compound  space group  system  theory  remark  result
Pt  Fm3̄m, cubic  Ge on Pt's site at the intrinsic stacking fault on (111)  r2SCAN meta-GGA  not checked against measurements  segregation energy at the site closest to the fault plane (negative = bound) -0.052 eV
low-cristobalite SiO₂(101) carrying 4.9 single silanol (≡Si–OH) sites per nm²  -  etch step (*O)SiCl3 + HCl(g) + H2O(g) → *OH + H2O(g) + SiCl4(g) (HCl breaking the last Si-O back bond, with H2O as the proton's relay; once the site has reacted with 2 HCl), supercell cross-section 1.63 nm²  r2SCAN+rVV10  -  highest occupied level of the slab relative to the vacuum level before reaction -8.18 eV; LUMO level of the slab before the etch step (E_vac = 0) -1.56 eV; top of the slab's occupied states relative to vacuum at the end of the step, with any evolved gas removed -7.94 eV; lowest unoccupied eigenvalue of the reacted slab, referenced to the vacuum level, with no gas-phase products present -1.46 eV
GeS₂ (amorphous)  -  reaction S-S + H2O → S-OH + H-S of one molecule with one S-S bond, at one 2.06 Å bond picked for a low transition state, with the attacked S bonded to 1 S and 1 Ge, and the leaving S to 1 S and 1 Ge at an angle of 100° to the bond, at the transition state  r2SCAN+rVV10  a learned potential made the glass; other bonds change too; the highest of 2 saddles  distance of the leaving S from the S under attack 3.66 angstrom; S···O separation of the attacked centre and the guest molecule's O 2.01 angstrom; distance between the attacking molecule's oxygen and the transferring hydrogen 1.06 angstrom; distance between the leaving S and the transferred H 1.86 angstrom
tetragonal SrTiO₃  -  Pt_Ti, spin magnetic moments of 0 and 1 μB in charge states 0 and -1, respectively  HISS  depends on the cell's size; may include a distortion of the host itself; such values missed their lab check  E_rel (q = 0, from the q = -1 geometry) 1.58 eV; Huang–Rhys factor S for relaxation in charge state 0 from the geometry of charge state -1 43; effective harmonic phonon energy of the q = 0 potential energy curve in the 0/-1 configuration coordinate diagram 32 meV; effective harmonic phonon energy of the q = -1 potential energy curve in the 0/-1 configuration coordinate diagram 31 meV; emission FWHM at 0 K for hole capture in charge state -1 0.60 eV